Simulation summary

We ran r2SCAN on MoWPt4 (Pmmn) (2:2 superlattice) and found that its volume per atom is 15.2 Å3/atom.

We ran r2SCAN on Co6NiPt (P4/mmm) (2:2 superlattice) and found that its volume per atom is 11.5 Å3/atom.

When MgIrRuCoC (Pmmm) (1:1 superlattice) is calculated with LDA, the volume per atom is 11.9 Å3/atom.

We ran PBEsol on MgZnC3 (P2/m) (1:1 superlattice) and found that its volume per atom is 12.1 Å3/atom.